Sn₃Hf₃S₆TeSe₅ (P31m) was studied in PBE (remark: doubtful: it includes the strain energy of another functional's geometry), where its energy of mixing from SnHfS2Se2 and SnHfS2Te2 in the P3m1 structure equals 5.871 meV/atom.